According to AM05, orthorhombic Pt6GeSi2 [Cmcm, No. 63] (remark: doubtful: it includes the strain energy of another functional's geometry) has an energy per atom referenced to the Fmmm atomic arrangement of -6.554 meV atom⁻¹.